Calculated properties

At the r²SCAN level, Y2Pt12Si7 [P-3, No. 147] shows an elastic constant (C15) of 0.3 GPa.